Calculations on the recoil ejection of H from the surface of initially bare Si(100), with buckled dimers (p(2×2)), then modified (added HCl: 3.4 per nm²) (kick along the outward normal to the H atom, which has 1 H-Si bond to the surface and lies 0.52 Å below the highest atom, 1.18 nm² cell at 0 K) with r2SCAN molecular dynamics (remark: this method missed its lab check on differences between elements' cohesive energies) yield an Eth for recoil ejection of 3.62 eV and a recoil threshold in units of the frozen-atom removal energy of 1.03.
Calculations on the recoil ejection of Cl from the surface of hydroxylated monoclinic HfO2(-111), with 2.3 terminal OH and 2.3 bridging OH per nm², then modified (added HCl: 0.8 per nm²) (kick along the outward normal to the Cl atom, which has 1 Cl-Hf bond to the surface and is outermost, 1.31 nm² cell at 0 K) with r2SCAN molecular dynamics (remark: not checked against measurements; it probably comes clear as an ion, and the cost of making it neutral is counted) yield an Eth for recoil ejection of 6.03 eV and a recoil threshold in units of the frozen-atom removal energy of 1.10.
Calculations on the recoil ejection of Mo from the surface of initially clean Mo(110) with 21.5 H atoms added per nm² (kick along the outward normal to the Mo atom, which has 10 Mo-Mo and 4 Mo-H bonds to the surface and lies 1.17 Å below the highest atom, 0.84 nm² cell at 0 K) with r2SCAN molecular dynamics (remark: this method missed its lab check on differences between elements' cohesive energies; it probably has to squeeze past another atom) yield an Eth for recoil ejection of 9.87 eV and a recoil threshold in units of the frozen-atom removal energy of 1.06.